DFT results

Q: What does AMSET without the carriers' screening of phonons (r²SCAN's bands fitted to HSE06's, with spin-orbit coupling) give for Na₂MgSn (P6₃/mmc, No. 194) (temperature: 600, bands: hse06, carriers: holes, doping: 19)?
A: The Seebeck coefficient with 10¹⁹ holes per cm³ at 600 K by AMSET is 66 μV/K, the peak power factor with holes at 600 K by AMSET is 19.8 μW/(cm K²), the peak power factor with holes at 600 K by AMSET along the best axis is 29.2 μW/(cm K²), the ratio of the best axis's peak power factor with holes at 600 K by AMSET to the worst axis's at that doping is 1000 and the peak figure of merit with holes at 600 K for an assumed lattice is 0.55.

Task: estimate the r2SCAN result for the (101) surface plane of Zr₆S (F222, No. 22).
Answer: work function 3.6 eV

Task: estimate the r²SCAN+rVV10 result for Ba2Cu3 (R-3m).
Answer: volume 28 Å³ per atom

Task: estimate the PET-OMAD, anharmonic (SCPH), static frequency at 300 K, on a structure that the potential relaxed and DFT didn't result for HfTi3 (P63/mmc) (temperature: 300).
Answer: static frequency of the lowest optical mode at Γ at 300 K by SCPH in a learned potential 59 cm⁻¹

Task: estimate the r2SCAN result for Sc4TiN4 (I4/m).
Answer: density 4.26 g/cm³, energy above competing phases 69 meV/atom, cohesive energy 6.32 eV/atom and states at Fermi level 0.34 per eV per atom

Task: estimate the r2SCAN result for the (101̄2) surface plane of Ti₄SiN₃ (P6₃/mmc, No. 194).
Answer: work function 3.4 eV

Task: estimate the r²SCAN+U with independent particles and r²SCAN+U's gap result for NaYVWO₆ (P2₁, No. 4) (gap: own, wavelength: 589, thickness: 30).
Answer: spread of the onset of absorption between polarisations 0.10 eV, absorption coefficient at 589 nm 28.14 per μm, limiting solar efficiency of a film 30 nm thick 14.3 % and electronic permittivity by independent particles 7.24

Task: estimate the PBEsol result for Ba₄Mo₆O₁₉ (I23, No. 197).
Answer: mean linear thermal expansion at 300 K in the full quasi-harmonic approximation by PBEsol 5.3 10⁻⁶/K and share of the positive part of the expansion at 300 K that modes with a negative Grüneisen parameter cancel, by PBEsol 4 %